Crystal  Symmetry  System  Functional  Remark  Result
BeZnI4  I222, No. 23  Cu dopant on a Zn site, 1 in 8  r2SCAN+D3(BJ)  -  net spin moment of the cell 1 μB; largest spin moment on one atom 0.378 μB
CuC2N3  Cmcm, No. 63  Ir dopant on a Cu site, 16.7% Ir  r2SCAN+D3(BJ)-ATM  -  net spin moment of the cell 2 μB; largest spin moment on one atom 0.914 μB
Ca2Rh3AgO8  R3m, No. 160  neutral Ca vacancy defect (6-fold site), 56-atom cell  r2SCAN+D3(BJ)-ATM  -  net spin moment of the cell 2 μB; largest spin moment on one atom 0.403 μB
Fr2LiYAt6  I4/mmm, No. 139  Te dopant on an At site, 1 in 18  r2SCAN+D3(BJ)  -  net spin moment of the cell 1 μB; largest spin moment on one atom 0.462 μB
1T-HfSe2  P-3m1  Re substituting for Hf, 1 in 18  rVV10  -  net spin moment of the cell 3 μB; largest spin moment on one atom 1.864 μB
LuPO4  I41/a  Ba substituting for Lu, 1 in 4  DFT (LDA)  -  net spin moment of the cell 1 μB; largest spin moment on one atom 0.228 μB
ZnSiO3 ilmenite  -  Sb dopant on a Si site, 1 in 8  DFT (r2SCAN)  -  net spin moment of the cell 1 μB; largest spin moment on one atom 0.192 μB
Ga4As3Sb  Pmm2, No. 25  neutral As vacancy defect (site 2 of 2), 32-atom cell  hybrid DFT (HSE06)  doubtful  net spin moment of the cell 0.500 μB; largest spin moment on one atom 0.051 μB
BiFeAl2O6  R3, No. 146  neutral Al vacancy defect (site 2 of 2), 40-atom cell  DFT-PBEsol  not the ground state  net spin moment of the cell 11 μB; largest spin moment on one atom 3.827 μB
TiSi4C5  Cm, No. 8  P dopant on a Si site (site 4 of 4), 1 in 12  mBJ  doubtful  net spin moment of the cell 0.958 μB
Mo4Cr2S4AsSe7  Pm  close pair  r2SCAN+rVV10  doubtful: the moment doesn't fit the electron count, so bands are partly filled on this k-mesh  net spin moment of the cell 8.598 μB; largest spin moment on one atom 2.425 μB
half-Heusler NbIrGe  F-43m, No. 216  neutral Ge vacancy defect, 48-atom cell  GAM  doubtful: the moment doesn't fit the electron count, so bands are partly filled on this k-mesh  net spin moment of the cell 1.835 μB; largest spin moment on one atom 0.136 μB
In4GaAl3N8  Pm, No. 6  neutral In vacancy defect (site 4 of 4), 32-atom cell  DFT (r2SCAN)  -  net spin moment of the cell 3 μB; largest spin moment on one atom 0.615 μB
V3CrSnTe8  R3m, No. 160  neutral Te vacancy defect (next to 1 Sn and 3 V), 26-atom cell  hybrid DFT (HSE06)  -  net spin moment of the cell 18 μB; largest spin moment on one atom 3.498 μB
CuSiO3  Pmma, No. 51  P dopant on an O site (2-fold site), 1 in 18  r2SCAN+rVV10  not the ground state  net spin moment of the cell 7 μB; largest spin moment on one atom 0.797 μB
2H-SnS2  P-3m1, No. 164  Be dopant on a Sn site, 1 in 9  DFT (LDA)  -  net spin moment of the cell 0.004 μB; largest spin moment on one atom 0.000 μB
double perovskite Ca2FeOsO6  P21/c  neutral Ca-on-Fe antisite, 40-atom cell  DFT (r2SCAN)  doubtful: the moment doesn't fit the electron count, so bands are partly filled on this k-mesh  net spin moment of the cell 25.78 μB; largest spin moment on one atom 4.034 μB
In4Ga4P3As5  P3m1, No. 156  S dopant on a P site (next to 3 Ga and 1 In), 1 in 9  r2SCAN+D3(BJ)-ATM  doubtful  net spin moment of the cell 0.115 μB; largest spin moment on one atom 0.008 μB
Cs3PS3  R3m, No. 160  neutral Cs vacancy defect, 28-atom cell  PBEsol+D3  -  net spin moment of the cell 1 μB; largest spin moment on one atom 0.171 μB
alpha-MoO3  Pnma  Ge substituting for O (site 1 of 3), 4.17% Ge  rVV10  doubtful: the cell isn't fully relaxed  net spin moment of the cell 0.143 μB; largest spin moment on one atom 0.027 μB
Bi2Ge3O9  P63/m  Cd substituting for Bi, 1 in 4  DFT (LDA)  doubtful: the moment doesn't fit the electron count, so bands are partly filled on this k-mesh  net spin moment of the cell 0.871 μB; largest spin moment on one atom 0.142 μB
ceria (CeO2)  -  Ge dopant on an O site, 1 in 32  DFT-PBEsol  -  net spin moment of the cell 4 μB; largest spin moment on one atom 0.281 μB
double perovskite LiLa2MoO6  -  N dopant on an O site (site 2 of 3), 1 in 24  hybrid DFT (HSE06)  -  net spin moment of the cell 3 μB; largest spin moment on one atom 0.563 μB
Zr2Sn2S7Se  P3m1, No. 156  Br dopant on a S site (site 5 of 7), 3.57% Br  rVV10  doubtful  net spin moment of the cell 0.237 μB; largest spin moment on one atom 0.032 μB